Compound, Space group, Case, Theory, Remark, Result
t-ZrO₂, -, Ce_Zr defect, r2SCAN with HSE06 band edges, such peaks were too low in GaN; not checked against measurements, "Eem (radiative h⁺ capture, initial charge -1) 3.06 eV"
gas-phase dissociative ionization e⁻ + Ni(dmap)2 → Ni(dmap) + dmap⁺ (rearranged) + 2 e⁻, -, dmap: 1-dimethylamino-2-propoxo, B2GP-PLYP-D3(BJ)//ωB97X-D3(BJ), not checked against measurements; spin-contaminated; an electronic state is unsure, minimum energy thermochemically required for the reaction at 0 K 10.02 eV
clean (100) surface of TiN, -, "reaction MoF6 → MoF6* (between the inhibitors) at a full inhibitor layer of bis(dimethylamino)dimethylsilane (bound by SiMe2(NMe2)2 → SiC4H12N* + C2H6N*; 1.1 per nm²), less one molecule per cell,, 1.78 nm² surface unit cell, gas-phase pressure of 10 Pa", transition-state theory on r2SCAN+rVV10, "not checked against measurements; a lower path may exist; from a constrained structure, not a true saddle; the top may be a constrained point on the way into the layer; with estimated vibrations", "lg(A/s⁻¹) for the forward reaction of the adsorbed reactant, T = 400 °C 14.6; log10 of the surface reaction rate constant relative to the adsorbed state, k in s⁻¹, T = 400 °C -16.7"
Mo(NH₂)I*-to-Mo(HI)(NH)* conversion on Mo/N-terminated beta-Mo₂N(001), -, -, optB88-vdW//rev-vdW-DF2, this method puts whole depositions too far uphill; the program warned about an electronic state, ΔEr (each adsorbed species calculated separately) 2.46 eV
the gas-phase dissociative electron attachment e⁻ + PhCHO → Ph⁻ + HCO, -, parent molecule: benzaldehyde, CCSD(T)//ωB97X-D3(BJ), not checked against measurements, minimum energy thermochemically required for the reaction at 0 K 3.10 eV
gas-phase reaction SiCl3CH2CHCH2 → CH2CHCH2Cl + SiCl2, -, -, CCSD(T)//PBE0-D3(BJ), the same calculation in ωB97M-V missed its lab check on main-group barriers, ΔH‡_298 (single step) 340.9 kJ mol⁻¹
extra Ir atom in FSG dielectric (SiOF) (7% F), -, "total charge +2, EF halfway between the band edges, sample mean over cells with the metal at each cell's lowest-energy site", r2SCAN+rVV10 on r2SCAN geometries, not checked against measurements; the glass is a bond-switching model, E_sol (ref. bulk Ir) 7.88 eV; solution energy with a gas-phase Ir atom as reference 0.30 eV
"SnO₂:F (P42/mnm, 2.08% of the O sublattice, [F] = 1.1×10²¹ cm⁻³)", -, "periodic arrangement of neutral dopant atoms, cell size and shape as in the undoped r2SCAN bulk", DFT (r2SCAN), not checked against measurements, "shift of the Fermi level relative to the conduction band edge due to spin-orbit coupling (rigid-band undoped host, same electron count) -0.001 eV"
Al3Sc, Pm-3m, "Nb migration by the vacancy mechanism, on Al's site, paired with a vacancy of Al", DFT (r2SCAN), this method missed its lab check; sensitive to the numerical settings, activation energy of diffusion at a fixed vacancy concentration 1.25 eV
bare RuAl (110) substrate, -, "Co atom (bonded to 5 C and Co) of intact adsorbed dicobalt hexacarbonyl tert-butylacetylene, at a coverage of 1.00/nm²", r2SCAN on r2SCAN+rVV10 geometries, "at best metastable, as a reacted form is lower", "Bader charge on Co in the ground state 0.55 e; Co Bader charge (core-hole state, incl. hole charge) 0.39 e; Bader electron gain ΔN of the adsorbate in response to core ionization (overestimates the transferred charge) 0.86"
pristine Mo(110), -, "C atom (in C6H5CoO; bonded to H, 2 C and Co; one of 5 alike) of the adsorbed product of the step CoCp(CO)2 → Co(C5H5)(CO)* + CO*, at a coverage of 0.89/nm²", r2SCAN ΔSCF on r2SCAN+rVV10 geometries, not checked against measurements; the product may have lower forms, "core-level C 1s binding-energy shift (relative to C bonded to H, 2 C and Co in gaseous CoCp(CO)2, after adding the adsorbate-free surface's work function) -1.47 eV; initial-state part of the C 1s shift (relative to C bonded to H, 2 C and Co in gaseous CoCp(CO)2, after adding the adsorbate-free surface's work function) 0.69 eV; final-state (screening) part of the C 1s shift (relative to C bonded to H, 2 C and Co in gaseous CoCp(CO)2, after adding the adsorbate-free surface's work function) -2.16 eV"
reaction Rh(acac)(cod)* → Rh(CH3C(O)CHC(CH2)O)(cod)* + H* on Rh(111) precovered with 3.8 NH per nm², -, "1.57 nm² cell, acac: acetylacetonate, cod: 1,5-cyclooctadiene", harmonic transition-state theory on r2SCAN+rVV10//rev-vdW-DF2, "the same calculation in rev-vdW-DF2 missed its lab check on clean surfaces' barriers; the barrier may be too high, as the path starts above the reactants' lowest state; any barrier to entering the layer is left out; the slab's lower magnetic state isn't used; may be too fast, as any rise to the separated fragments isn't counted", "log10 γ (reaction probability per gas-phase collision with the surface, no blocking by the layer, 300 °C) 0.0"
amorphous In-Ga oxide (In:Ga = 2:1), -, "O atom (neighbours Ga at 1.86 Å (which has 5 O), Ga at 1.89 Å (6 O), In at 2.12 Å (5 O); 3.18 Å from the defect) at an O vacancy (charge +1; the missing O was bonded to 1 In and 2 Ga; nearest metals Ga at 2.0 Å, In at 2.1 Å, Ga at 2.6 Å, Ga at 2.9 Å and In at 3.6 Å)", LAK on r2SCAN geometries, not checked against measurements; a learned potential made the glass; the structure isn't a minimum in HSE06; it may ionize in a larger cell; this form is never the stable one in HSE06, isotropic ¹⁷O hyperfine constant a_iso -64.1 MHz; principal value of A(¹⁷O) with the smallest magnitude -55.6 MHz; ¹⁷O hyperfine principal value (intermediate in magnitude) -55.9 MHz; largest-magnitude principal value of the ¹⁷O hyperfine tensor -80.7 MHz
splitting of CH₂C(C)CH* into co-products CH₂CC* and CH* on the (101̄1) face of ruthenium, -, -, rev-vdW-DF2, not checked against measurements, ΔEr (each adsorbed species calculated separately) -0.83 eV
surface reaction SiFCH₃* → SiCH₃* + F* on the Si-terminated IrSi(011) surface (axes b < a < c), -, -, harmonic transition-state theory on r2SCAN+rVV10//rev-vdW-DF2, the same calculation in rev-vdW-DF2 missed its lab check on barriers, "log10(k1/s⁻¹), forward step, T = 200 °C 7.7; log10(k1/s⁻¹), forward step, T = 300 °C 8.6; log10(k1/s⁻¹), forward step, T = 400 °C 9.2; log10 of the reverse rate constant in s⁻¹ at 300 °C, per site at unit coverages 8.6"
Mo_4 cluster on the bare WC(0001) surface with W as the outermost layer, -, "lowest-energy isomer identified, without surface reaction", DFT (PBEsol), the same calculation in r2SCAN+rVV10 missed its lab check, "island binding energy per atom with respect to well-separated adatoms (> 0 if bound) 0.54 eV; single-atom removal energy, referenced to an isolated adatom on the surface 1.11 eV; energy per metal atom referenced to the bulk phase of the metal 0.97 eV; Eb = (E_slab + n E_atom − E_cluster/slab)/n 6.15 eV; splitting energy into 2-atom + 2-atom adsorbed clusters 1.48 eV"
BAs, No. 216, "intrinsic stacking fault (ISF) on (111), at a hole carrier density nh of 10×10^20 cm^-3", HSE06 on r2SCAN geometries, not checked against measurements, planar fault energy 46.7 mJ/m²
the gas-phase dissociative electron attachment e⁻ + MoO2F → MoO2 + F⁻, -, -, r2SCAN-D4//ωB97X-D3(BJ), not checked against measurements, minimum energy thermochemically required for the reaction at 0 K 2.65 eV
amorphous In-Ga-Zn-O (In:Ga:Zn = 1:4:1), -, "O atom (bonded to 3 Ga at 1.83 to 1.99 Å), defect-free, melt-quenched sample 1", r2SCAN with semicore states, such values missed their lab check; a learned potential made the glass, ¹⁷O NMR quadrupolar coupling parameter C_Q 5.44 MHz
gaseous SnH2(C2H4)⁺, -, "doublet, cation of: (ethylene)dihydridotin", ωB97X-D3(BJ), -, Sn–H distance (center to ligand) 1.697 Å; shortest central atom–ligand distance d(Sn–C) 2.482 Å; maximum centre-to-ligand Sn–C distance 2.639 Å; C2H4-Sn-H angle 99 degrees; H–Sn–H angle 120 °
glassy Ga₂O₃, -, "O atom (neighbours Ga at 1.82 Å (which has 4 O), Ga at 1.91 Å (5 O), Ga at 1.93 Å (5 O); 2.64 Å from the defect) at an O vacancy (charge +2; the missing O was bonded to 3 Ga; nearest metals Ga at 2.6 Å, Ga at 2.8 Å, Ga at 2.8 Å, Ga at 3.0 Å and Ga at 3.2 Å)", LAK on r2SCAN geometries, such values missed their lab check; a learned potential made the glass, ¹⁷O NMR quadrupolar coupling parameter C_Q 4.51 MHz; quadrupolar asymmetry parameter ηQ 0.16
Nb on W's site in free-standing monolayer WSe2 (2H) under 4% biaxial tension, -, -, rev-vdW-DF2, "a lower bound, as the guest's own compounds aren't counted; not checked against measurements", "formation energy of the neutral defect, W-rich, relative to body-centred cubic Nb -1.11 eV; formation energy of the neutral defect, Se-rich, relative to body-centred cubic Nb -2.46 eV"
pre-reaction complex of the gas-phase ligand exchange ScCl₃ + SiH₂Cl₂ → ScHCl₂ + SiHCl₃, -, singlet state, ωB97X-D3(BJ), -, entropy change from the isolated reactants at 298 K and 1 bar -147.3 J/(mol K); length of the extra scandium-chlorine bond connecting the two reaction partners 2.57 Å; MBO of the extra Sc–Cl bond between the two reactants 0.40; Σq_Hirshfeld (atoms of reactant 1) -0.26 e
cuprite Cu₂O, -, Cr_Cu defect, hybrid DFT (HSE06), this method missed its lab check on levels, zero-phonon line for electron capture in charge state +1 1.23 eV; reorganisation energy λ for electron capture by a centre of charge +1 0.10 eV; luminescence band maximum for radiative capture of an electron by the defect with charge +1 1.13 eV; FWHM at 300 K of the luminescence from electron capture by a centre of charge +1 0.17 eV